## BaNi2Si2 [Cmcm]
r2SCAN results
unscreened plasma frequency: 3.2 eV
square root of the mean-square Fermi velocity: 0.49 ×10⁶ m/s
density of states at the Fermi level for both spins: 0.32 per eV per atom
electron-phonon coupling parameter λ_ep: 0.21
electron–phonon transport coupling constant λ_tr: 0.24
median phonon energy weighted by α_tr²F(ω)/ω: 18 meV